First-principles data

With PBEsol, we obtain for PuRh3 in Pm-3m, cubic a softest optical mode frequency at q = 0 (negative if unstable) of 96.35 cm⁻¹. Calculations on ordered SrAu5Al0.5Ga0.5 in P-4m2, tetragonal with SevenNet-0 (machine-learned potential) yield a softest optical mode frequency at q = 0 (negative if unstable) of -27.91 cm⁻¹. With PBEsol, we obtain for ScTiNi4Al2 in P-6m2 a softest optical mode frequency at q = 0 (negative if unstable) of 106.1 cm⁻¹. With LDA, we obtain for CBrN in R3m, rhombohedral a softest optical mode frequency at q = 0 (negative if unstable) of 155.5 cm⁻¹. With r2SCAN, we obtain for an atomically thin sheet of AlSe (aluminium monoselenide) (under an in-plane biaxial strain of +1%) a softest optical mode frequency at q = 0 (negative if unstable) of 64.25 cm⁻¹. With PBEsol, we obtain for Cr8Pt in I4/mmm a softest optical mode frequency at q = 0 (negative if unstable) of 96.83 cm⁻¹. Calculations on Fe3CoPtNi7 in Pmmm, orthorhombic with PBEsol yield a softest optical mode frequency at q = 0 (negative if unstable) of 99.97 cm⁻¹. Calculations on CdLa2MnO6 in R-3, rhombohedral with rVV10 yield a softest optical mode frequency at q = 0 (negative if unstable) of 88.92 cm⁻¹. Calculations on PbSn2S3 in P-3m1, trigonal (using the PbSn2Se3 cell parameters) with r2SCAN yield a softest optical mode frequency at q = 0 (negative if unstable) of -112.8 cm⁻¹. Calculations on Sn4TeS7 in P3m1 (+3% biaxial strain in the (0001) plane, other dimensions held) with r²SCAN+D3(BJ) yield a softest optical mode frequency at q = 0 (negative if unstable) of 68.23 cm⁻¹. With PET-MAD-S 1.6+D3(BJ) (machine-learned potential), we obtain for GaBN2 in P-4m2 a softest optical mode frequency at q = 0 (negative if unstable) of 345.7 cm⁻¹. Calculations on YSc4Pt5 in P4/mmm, tetragonal with MACE-MPA-0 (machine-learned potential) yield a softest optical mode frequency at q = 0 (negative if unstable) of 35.79 cm⁻¹.